{"formula": "K2AuCuSe2", "sg": "No. 12", "case": "(010) plane strained biaxially by +1.5%", "xc": "PBEsol", "remark": "doubtful", "reciprocal of the direction-averaged inverse hole effective mass [mₑ]": 0.384}
{"formula": "C10H12N2O8S2", "sg": "No. 2", "case": "pressurized to 1 GPa", "xc": "HSE06+D3(BJ)", "calculated direct gap Eg,dir [eV]": 5.142}
{"formula": "V4C2GaSn", "sg": "No. 187", "xc": "PBEsol", "softest optical mode frequency at q = 0 (negative if unstable) [cm-1]": 85.01}
{"formula": "C10H4Br2N4S4", "sg": "P21/c", "case": "at 2 GPa", "xc": "rVV10", "electron effective mass [mₑ]": 1.65}
{"formula": "Na2Sn2O5", "sg": "C2/m", "xc": "HSE06", "calculated direct gap Eg,dir [eV]": 2.786}
{"formula": "Li3CdIr4Rh4Al4", "sg": "No. 215", "xc": "r²SCAN", "mass per unit volume [g/cm³]": 11.06, "⟨dNN⟩ [Å]": 2.553, "length of lattice vector a [Å]": 5.975, "avg. NN distance at the Li site (8 neighbors) [Å]": 2.565}
{"formula": "La5Ag4Cd", "sg": "P4/mmm", "case": "+2% biaxial strain in the (001) plane", "xc": "r²SCAN", "remark": "doubtful", "strain energy Es [meV per atom]": 4.117}
{"formula": "SrMg3PbN4", "sg": "No. 8", "case": "-1.5% uniaxial deformation along [001]", "xc": "r²SCAN", "reciprocal of the direction-averaged inverse hole effective mass [mₑ]": 2.165, "strain energy Es [meV per atom]": 1.821, "applied uniaxial stress (σ > 0 for tension) [GPa]": -2.367}
{"formula": "Al2SeS", "sg": "P2/m", "xc": "PET-MAD-S 1.6 (machine-learned potential)", "K0 [GPa]": 36}
{"formula": "RbBiSTe", "sg": "No. 160", "xc": "SevenNet-0 (machine-learned potential)", "K0 [GPa]": 27}
{"formula": "Ta3W5", "sg": "No. 155", "xc": "PBEsol", "optical reflectance for 589 nm light [%]": 63.46, "index of refraction n for 193 nm light": 2.008, "extinction coefficient k at 193 nm": 2.904}
{"formula": "Co2Ni", "sg": "No. 62", "xc": "PBEsol", "density of states within about 0.4 eV of the Fermi energy [states/eV per atom]": 1.103, "spin polarization near the Fermi level [%]": -61.65, "maximum spin magnetic moment on a single atom [μ_B]": 1.629}